Calculated properties

r2SCAN+rVV10 with HSE06 band edges predicts that the orthorhombic IrGe(001)/cubic CaO(100) interface (remark: this method failed a lab check: a barrier's change between two metals on one substrate) has an electron injection barrier of 2.23 eV and a hole injection barrier of 3.09 eV.
r2SCAN+rVV10 with HSE06 band edges predicts that cubic KCl(100) grown on cubic TbNiSb(100) (remark: 4f levels left out) has a ΔEv (KCl relative to TbNiSb) of -5.63 eV and a ΔEc (KCl relative to TbNiSb) of 0.514 eV.
r2SCAN+rVV10 with HSE06 band edges predicts that cubic LiCl(100) grown on cubic SrSe(100) has a ΔEv (LiCl relative to SrSe) of -3.13 eV and a ΔEc (LiCl relative to SrSe) of 1.82 eV.
r2SCAN+rVV10 predicts that the trigonal MgI2(0001)/trigonal Li2CeP2(0001) interface has a work of interfacial separation of 0.272 J/m2, a shortest film–substrate distance of 2.90 Å and an interfacial dipole of -0.234 eV.
r2SCAN+rVV10 with HSE06 band edges predicts that tetragonal RbAlF4(100) grown on α-ThSiO4(110) has a ΔEv (RbAlF4 relative to ThSiO4) of -2.30 eV and a ΔEc (RbAlF4 relative to ThSiO4) of 0.558 eV.
HSE06 + SOC predicts that GaAs0.4375Sb0.5625/In0.25Al0.75As on InP(001) has a ΔEc (In0.25Al0.75As relative to GaAs0.4375Sb0.5625) of 0.269 eV, a ΔEv (GaAs0.4375Sb0.5625 relative to In0.25Al0.75As) of 0.791 eV, a calculated Eg(GaAs0.4375Sb0.5625) of 0.693 eV and a calculated Eg(In0.25Al0.75As) of 1.75 eV.
r2SCAN+rVV10 with HSE06 band edges predicts that P-3m1 MgI2(0001) on Immm Li2PdO2(001) has a ΔEv (MgI2 relative to Li2PdO2) of -1.53 eV and a ΔEc (MgI2 relative to Li2PdO2) of -0.638 eV.
r2SCAN+rVV10 with HSE06 band edges predicts that hexagonal BeO(11-20) grown on rhombohedral CdCN2(11-20) has a ΔEv (BeO relative to CdCN2) of -2.54 eV and a ΔEc (BeO relative to CdCN2) of 3.46 eV.